DFT results

According to r2SCAN shifted to the HSE06 gap, triclinic LiGeSe2 (space group P-1) has a refractive index at long wavelengths of 2.50, an electronic permittivity of 6.24, a refractive index at 589 nm of 2.75, a birefringence at long wavelengths of 0.160, a birefringence at 589 nm of 0.125 and an onset of direct absorption at 1 per μm of 2.38 eV.
At the r2SCAN+rVV10 shifted to the HSE06 gap level, orthorhombic Cu2Mo(NH3)4(CN)8 (space group Fdd2) shows a refractive index at long wavelengths of 1.73, an electronic permittivity of 3.01, a refractive index at 589 nm of 1.77, a birefringence at long wavelengths of 0.039, a birefringence at 589 nm of 0.041 and a Abbe number of 24.
At the r2SCAN shifted to the HSE06 gap level, orthorhombic MgTi2O5 (space group Cmcm) shows a refractive index at long wavelengths of 1.88, an electronic permittivity of 3.55, a refractive index at 589 nm of 1.92, a birefringence at long wavelengths of 0.160, a birefringence at 589 nm of 0.168 and a Abbe number of 34. Experiment gives it a refractive index of 2.23 (at 589 nm, greatest principal value).
At the r2SCAN shifted to the HSE06 gap level, orthorhombic Sc2O2Se (space group Fddd) shows a refractive index at long wavelengths of 2.50, an electronic permittivity of 6.23, a refractive index at 589 nm of 2.64, a birefringence at long wavelengths of 0.184, a birefringence at 589 nm of 0.228 and a Abbe number of 14.
At the r2SCAN+rVV10 shifted to the HSE06 gap level, DyPaSe4 (space group C2/m) shows a refractive index at long wavelengths of 2.59, an electronic permittivity of 6.71, a refractive index at 589 nm of 2.92, a birefringence at long wavelengths of 0.365, a birefringence at 589 nm of 0.563 and an onset of direct absorption at 1 per μm of 2.23 eV.
At the r2SCAN+U+rVV10 shifted to the HSE06 gap level, monoclinic K2MnBr6 (space group P21/c) shows a refractive index at long wavelengths of 2.52, an electronic permittivity of 6.34, a refractive index at 589 nm of 1.22, a birefringence at long wavelengths of 0.077, a birefringence at 589 nm of 0.176 and an onset of direct absorption at 1 per μm of 1.12 eV.
According to r2SCAN+rVV10 shifted to the HSE06 gap, tetragonal K4TlI5 (space group I4/m) has a refractive index at long wavelengths of 1.86, an electronic permittivity of 3.45, a refractive index at 589 nm of 1.92, a birefringence at long wavelengths of 0.024, a birefringence at 589 nm of 0.038 and a Abbe number of 18.
According to r2SCAN shifted to the HSE06 gap, monoclinic Na3Cu2O4 (space group P21/c) has a refractive index at long wavelengths of 1.99, an electronic permittivity of 3.98, a refractive index at 589 nm of 2.43, a birefringence at long wavelengths of 0.616, a birefringence at 589 nm of 1.302 and an onset of direct absorption at 1 per μm of 1.99 eV.